Calculated properties

r2SCAN ΔSCF on r2SCAN+rVV10 geometries predicts that a C atom (in C9H24NO3Si, which has no bond to the surface; bonded to 2 H and 2 C) of reacted (3-aminopropyl)triethoxysilane (turned into C9H24NO3Si (with H from the slab, with no bond to the surface)) on ruthenium (0001) bearing a complete H adlayer in the fcc positions (surface coverage 0.63 nm⁻²) (remark: not checked against measurements; other products may be lower) has an initial-state part of the C 1s shift (relative to C bonded to 2 H and 2 C in gaseous APTES, after adding the adsorbate-free surface's work function) of 2.23 eV.
B2GP-PLYP-D3(BJ)//ωB97X-D3(BJ) gives gaseous ZrCpBr2⁻ (triplet, anion of: dibromo(cyclopentadienyl)zirconium) (remark: the singlet is spin-contaminated, so the true gap may differ much; a ground state's spin is unsure) a singlet–triplet splitting ΔE_ST (singlet minus triplet, no ZPE) of 0.10 eV.
scalar-relativistic r2SCAN gives a pair of neutral Mg and Br atoms in vacuum (spin treatment: unrestricted, state: lowest found) a net unpaired electron count at an internuclear distance of 2 Å of 1 and a net unpaired electron count at an internuclear distance of 2.2 Å of 1.
r2SCAN-D4/SMD//B3LYP-D4 with 12 explicit outer waters gives [Al(HO2)2(H2O)4]⁺(aq) + HO2⁻(aq) ⇌ [Al(HO2)3(H2O)3](aq) + H2O (ligand, in any protonation state: peroxide) (remark: the same calculation in ωB97M-V/SMD missed its lab check; the method's mean absolute error on like measurements is 1.9 log units) a binding constant expressed as log10 K at 25 °C of 3.1.
ωB97M-V/C-PCM//B3LYP-D4 gives the aqueous cleavage of the Sb-O bond of Sb(OH)2-OSb(OH)2 (a cluster model of the native oxide of a III-V compound of Sb) by acid hydrolysis with H3O⁺ (3 further explicit waters, etchant at 1 mol/L, associative path) (remark: this method missed its lab check; no saddle was found, so a constrained structure stands in for it; in ωB97M-V/SMD it lies below a neighboring minimum, so is no barrier from that side; probably too high, as the hydronium must stay beside the bond) a relative Gibbs energy of TS4 (Sb-O bond breaking, 25 °C, separated reactants set to zero) of 33.0 kJ/mol.
scalar-relativistic r2SCAN gives an isolated pair of neutral In and Lu atoms (lowest electronic state found, head-on collision, by centre-of-mass energy) (remark: not checked against measurements) an apsis of the collision at 1000 eV of 0.727 angstrom and an apsis of the collision at 3000 eV of 0.536 angstrom.
B3LYP-D4/C-PCM predicts that the aqueous cleavage of the Ge-Ge bond of GeH3-GeH3 (a cluster model of germanium) by HF2⁻ (3 further explicit waters, etchant at 1 mol/L, direct path with no adduct) (remark: this method missed its lab check; rough, as its top isn't a saddle; ωB97M-V's barriers for Ge and SiGe are far above those from measured etch rates) has a Gibbs free energy increase at 25 °C between the two points that define the ωB97M-V barrier of 160.2 kJ/mol.
optB88-vdW//rev-vdW-DF2 gives scission of surface-bound Al(CH2CHCH2)I2 into surface-bound AlI2 and CH2CHCH2 on the Al/Co termination of CoAl(110) (remark: the same calculation in rev-vdW-DF2 missed its lab check; an adsorbate has partly split; close to its periodic image, so may depend on the cell's size; only an estimate, as no saddle converged) an energy barrier for the surface reaction from the adsorbed initial state of 0.60 eV.
r2SCAN+rVV10 on r2SCAN geometries gives (111) cleavage with Pd replacing Cu atoms at the fracture plane in cubic copper (Cu) (Fm-3m) (Pd coverage 4.52 atoms nm⁻² or 1 per 4 primitive 1×1 cells, no net cell charge, cleavage through a 2.06 Å interlayer gap) (remark: not checked against measurements) a W_sep(with Pd) − W_sep(pure) per Pd atom for rigid cleavage of -0.10 eV, a maximum traction under rigid separation (estimated at the r2SCAN peak-traction opening) of 23.6 GPa and a relative shift of the maximum traction from the pure-crystal value, estimated at the opening of maximum traction in r2SCAN of -1.8 %.
ωB97X-D3(BJ) predicts that gaseous CoF2Cl⁺ (sextet, cation of: chlorodifluorocobalt) (remark: a ground state's spin is unsure) has a harmonic vibrational wavenumber (mode 1 of 6, in increasing order) of 80 cm^-1, a harmonic vibrational wavenumber (mode 2 of 6, in increasing order) of 89 cm^-1, a harmonic vibrational wavenumber (mode 3 of 6, in increasing order) of 136 cm^-1, a harmonic vibrational wavenumber (mode 4 of 6, in increasing order) of 266 cm^-1, a harmonic vibrational wavenumber (mode 5 of 6, in increasing order) of 726 cm^-1 and a harmonic vibrational wavenumber (mode 6 of 6, in increasing order) of 874 cm^-1.
LAK on r2SCAN geometries predicts that an O atom (bonded to 1 In, 1 Ga and 1 Zn; 2.83 Å from the defect) at an O vacancy (charge 0; the missing O was bonded to 1 Ga and 2 Zn; nearest metals Zn at 1.6 Å, Ga at 1.6 Å, Zn at 2.2 Å, Zn at 2.6 Å and Ga at 3.3 Å) in amorphous In-Ga-Zn oxide (In:Ga:Zn = 1:3:6) (remark: such values missed their lab check; a learned potential made the glass) has a nuclear quadrupole coupling constant C_Q of ¹⁷O of 4.32 MHz.
LAK predicts that hexagonal TaZn2 (P63/mmc) (relaxed using the r2SCAN functional) has a ρ₀λ product along a (constant mean free path approximation) of 30.6 ×10⁻¹⁶ Ω m², a product of bulk resistivity and electron mean free path for current along c, with constant mean free path of 20.5 ×10⁻¹⁶ Ω m² and a ρλ (constant λ, from direction-averaged σ) of 26.3 ×10⁻¹⁶ Ω m².
r2SCAN gives an In atom (bonded to 6 O at 2.11 to 2.33 Å) in amorphous mixed oxide of indium, gallium and zinc in the atomic proportions 3:1:1 (pristine, quenched model 4) (remark: such values missed their lab check, which had only other elements; a learned potential made the glass) a nuclear quadrupole interaction constant C_Q(¹¹⁵In) of -183 MHz and a η (EFG) of 0.24.
ωB97X-D3(BJ) gives the ligand-exchange pathway from TaBr5 + SiCl4 to TaBr4Cl + SiBrCl3 in the gas phase a reaction entropy ΔS_r (298 K, 1 bar) of 19.5 J/(mol K) and a ZPE contribution to the enthalpy of reaction of -0.2 kJ/mol.
PBEsol gives phosphorus atoms randomly occupying silicon lattice sites in cubic cobalt disilicide (CoSi2) (Fm-3m) (12.1 defects per 100 lattice sites, i.e. 18% of the Si sublattice) a root-mean-square displacement of atoms from their ideal lattice positions of 0.06 angstrom and a largest principal strain against the perfect crystal at equal volume (in any cell, uncertain by up to 2 points) of 0.3 %.
transition-state theory on optB88-vdW//r2SCAN+rVV10 predicts that the reaction [C4H10O2Si]H* + HfCl4 → [C4H10O2Si]HfCl3* + HCl at a full inhibitor layer of butyltrihydroxysilane (bound by Si(nBu)(OH)3 + H* → SiC4H11O2* + H2O; 2.8 per nm²) on a-SiO2 (4.1 OH/nm²) (cell footprint 1.45 nm², gas pressure set to 10 Pa) (remark: not checked against measurements; one patch of a glass that a learned potential made; the slab has a lower form; with estimated vibrations) has an Arrhenius activation energy of the reaction from the adsorbed state at 250 °C of 0.68 eV, a log10 of the forward rate constant from the adsorbed state (s⁻¹) at 250 °C of 6.5, a log10 of the backward rate constant (s⁻¹) at 250 °C of 11.7, an E_a,des of the gaseous product at 250 °C (Arrhenius) of 0.36 eV, a lg(k_des/s⁻¹) for gaseous product desorption, T = 250 °C of 12.1 and a log10 of the reactive sticking coefficient at 250 °C of 0.0.
ωB97M-V//ωB97X-D3(BJ) predicts that gaseous MoMe(CO)3 (name: tricarbonyl(methyl)molybdenum) (remark: not checked against measurements; unsure, as CCSD(T) disagrees) has an EA_ad of 2.65 eV.
DD-PBE0 on HSE06 geometries predicts that interstitial Ge in zinc-blende SiGe (F-43m) (an ordered alloy, charge +1, spin 1/2, about Cs symmetry, nucleus: Ge with 4 Ge at 2.44 to 2.60 Å and 1 Si at 2.47 Å, part of the defect, 2.47 Å from the atom with the most spin) (remark: this charge is never the stable one) has an integrated spin magnetization in the atom's Voronoi volume of 0.040 electrons.
HSE06 predicts that an aluminum-for-titanium substitution in tetragonal STO (I4/mcm) (charge +1, spin 1, about C1 symmetry, nucleus: O with 1 Al at 1.87 Å, 1 Ti at 2.04 Å and 4 Sr at 2.76 to 2.81 Å, 2.58 Å from the atom with the most spin) (remark: some of the distortion may be the host's own) has a ¹⁷O A_iso of -15.0 MHz, an anisotropic ¹⁷O hyperfine coupling constant b (A∥ = a + 2b) of 9.29 MHz, a ¹⁷O C_Q of -1.78 MHz, a quadrupole asymmetry parameter of 0.54, an integrated spin magnetization in the atom's Voronoi volume of 0.216 electrons and a PAW-sphere s spin population of the atom of 0.005 electrons.
r2SCAN+rVV10 gives Ti_Mo+V_Se defect complex in free-standing 2H-MoSe2 single layer (remark: such values missed their lab check) a (−/2−) defect level above the top of the valence band of 1.55 eV, a (−/2−) defect level below the bottom of the conduction band of 0.02 eV and a charge-state transition energy E(-1/-2) on the absolute vacuum scale of -4.03 eV.
HSE06 on r2SCAN geometries gives an In atom (neighbours O at 2.01, 2.02, 2.10 and 2.24 Å; nearest metal Zn at 3.09 Å; 2.17 Å from the defect) at an O vacancy (charge +2; the missing O was bonded to 2 In and 1 Ga; nearest metals In at 2.2 Å, Ga at 2.3 Å, In at 2.4 Å, In at 3.3 Å and Ga at 3.6 Å) in amorphous InGaZnO4 with a low mass density of 5.53 g cm⁻³ (remark: such values missed their lab check, which had only other elements; a learned potential made the glass) a nuclear quadrupole interaction constant C_Q(¹¹⁵In) of 425 MHz and a η (EFG) of 0.69.
HSE06 predicts that an O vacancy near the interface of SiO2 on the polar faces of GaN (GaN(0001)/a-SiO2, Ga face, interface 1, 3.6 Å into a-SiO2, site coordinated by 2 Si) (remark: one site in one model) has a spin-only total magnetic moment of the supercell, charge state 0 of 0.00 μ_B and a R_min(Si-Si) across the vacancy (charge 0) of 2.71 angstrom.
rev-vdW-DF2//PBE0-D3(BJ) gives the gas-phase reaction Hf(N(CH3)2)3Cp → Hf(CH3NCH2)(N(CH3)2)Cp + HN(CH3)2 (remark: the same calculation in ωB97M-V missed its lab check on main-group barriers; the saddle lies below the separated products) a transition-state enthalpy relative to reactants at 298 K, one step of 119.4 kJ/mol.
LAK on r2SCAN geometries predicts that an In atom (bonded to 6 O; 3.51 Å from the defect) at an O vacancy holding one H (charge +1; as H on metal; the missing O was bonded to 1 In and 2 Zn; nearest metals Zn at 2.0 Å, Zn at 2.2 Å, In at 2.5 Å, Zn at 3.0 Å and In at 3.1 Å) in amorphous mixed oxide of indium, gallium and zinc in the atomic proportions 2:1:3 (remark: such values missed their lab check, which had only other elements; a learned potential made the glass) has a nuclear quadrupole interaction constant C_Q(¹¹⁵In) of 207 MHz.
LDA predicts that La-doped rutile TiO2 with 2 La replacing Ti and 1 O vacancy per 8 formula units (pseudomorphic (110) film on SnO2, lowest-energy arrangement identified, space group P1, parent rutile axes, a ≤ b, single-domain constant-strain response at 0 K) (remark: the same calculation in r2SCAN+rVV10 missed its lab check; the rutile cell is probably only metastable; the rutile cell is partly reconstructed; functionals disagree on how polar it is; for one orientation of the dopants; undoped rutile TiO2 comes out much too soft) has a lowest principal static dielectric constant of 15.3, an intermediate principal component of the diagonalized static dielectric tensor of 23.1 and a maximum static dielectric eigenvalue ε_max of 42.8.
rev-vdW-DF2 on r2SCAN+rVV10 geometries predicts that single Mo atom on freestanding pristine monolayer 1T-ZrS2 (remark: the same calculation in r2SCAN+rVV10 missed its lab check; may not be converged) has a depth of the deepest binding site below the free-atom energy (positive if bound) of 4.62 eV and a saddle-point energy for passing through, measured from the free-atom limit of -2.26 eV.
rev-vdW-DF2//r2SCAN+rVV10 gives the reaction Al* + 3 F* + Hhfac(g) → Al vacancy + AlF2(hfac)(g) + HF(g) at a top Al atom (originally bonded to 5 F) on α-AlF3 (11-20) (simulation cell with a 1.39 nm² cross-section parallel to the surface) (remark: r2SCAN+rVV10 missed its lab check on which materials etch) an overall energy of reaction per atom etched of 2.72 eV.
ωB97M-V//ωB97X-D3(BJ) predicts that the gas-phase dissociation OiPr⁻ → iPr + O⁻ (parent molecule: isopropoxyl radical) (remark: not checked against measurements) has a ΔE_diss(0 K) of 4.22 eV.
r2SCAN+rVV10 predicts that an MFM capacitor at V = 0 (film: Pca21 Hf0.5Zr0.5O2 (001), both electrodes: Mo (110)) (8 cation planes thick, ordered alloy, bcc Mo strained to fit the film, abrupt single-domain model, polarization counted from cubic fluorite, polarized from bottom to top, with one O vacancy between cation planes 3 and 4 from the bottom, on a site that is threefold in the bulk, one per 79 Å², neutral cell, planes counted from the interface that the polarization points away from) (remark: not checked against measurements; the defect is spread over several sites) has a g(E_F) for cation layer 1 of 0.13 per eV per cation, a g(E_F) for cation layer 2 of 0.0095 per eV per cation, a g(E_F) for cation layer 3 of 0.00067 per eV per cation, a g(E_F) for cation layer 4 of 5.6e-05 per eV per cation, a g(E_F) for cation layer 5 of 5.9e-05 per eV per cation and a g(E_F) for cation layer 6 of 0.00078 per eV per cation.
r2SCAN+rVV10 gives the reaction SiHCl(g) → SiHCl* (addition to dangling bonds; the Si atom bridges the two sites) at the two atoms of the upper terrace's last dimer (bare Si and bare Si) on clean Si(001)-2×1 with rebonded SB steps (4.73 nm² cell) (remark: the steps were kept buckled, though a level form with spins is lower in some methods) a length of the shorter of the two new Si–Si bonds in the product of 2.32 angstrom and a length of the longer of the two new Si–Si bonds in the product of 2.33 angstrom.
rev-vdW-DF2//r2SCAN+rVV10 predicts that atomic Cl adsorbed on AlN(0001), with three F for every four top Al atoms (coverage 1.00 per nm²) (remark: not checked against measurements; the slab has an unscreened polarization field; a bond of the surface opens) has a binding energy to the surface (negative if bound) of -1.60 eV and a ΔE_ads relative to ½ Cl2(g) of -0.19 eV.
ωB97X-D3(BJ) gives an intermediate of the gas-phase reaction Hf(MeCp)2(CH3)2 + HOSiH2OSiH2OH → Hf(OSiH2OSiH2OH)(MeCp)(CH3)2 + MeCpH (singlet, whose only reacting bonds are the old H-O and the new Hf-O and the new H-C; path: direct proton transfer from the second OH; second reactant: a molecular model of a pair of neighbouring silanols; surface modeled: silica; MeCpH: 1-methylcyclopentadiene) a S − S(separated reactants) at 298 K and 1 bar of -190.7 J/(mol K), a d(Hf–O) of the additional bond between the reactants of 2.01 angstrom, a Mayer bond order for the additional inter-reactant Hf-O bond of 0.85 and a sum of Hirshfeld atomic charges Σq over the fragment from reactant 1 of 0.19 e.